Computed values

Calculations on AgTe2 (P-3m1) with r²SCAN+rVV10 yield a spin polarisation of the current, negative for the minority spin of 0.0 %, a root-mean-square Fermi velocity of 10.37 10⁵ m/s, a lowest plasma frequency of any direction of 6.48 eV, a resistivity times mean free path of 11.3 10⁻¹⁶ Ω m², a resistivity times mean free path, along the best axis of 9.5 10⁻¹⁶ Ω m² and a resistivity times mean free path, along the worst axis of 12.5 10⁻¹⁶ Ω m². Calculations on irarsite (IrAsS) (P2<sub>1</sub>3) (temperature: 300) with r²SCAN yield a share of the heat-carrying phonons' scattering that is by four-phonon collisions at 300 K by the Boltzmann equation in r2SCAN of 2 % and a free path beyond which half of the heat is carried at 300 K by the Boltzmann equation in r2SCAN of 205.4 nm. Calculations on RbTlBaCr2O8 (R3m) with r²SCAN yield an electronic permittivity by r2SCAN of 3.71. With r²SCAN, we obtain for Na<sub>3</sub>BO<sub>3</sub> (Imm2) a net magnetic moment of 0.00 μB per atom.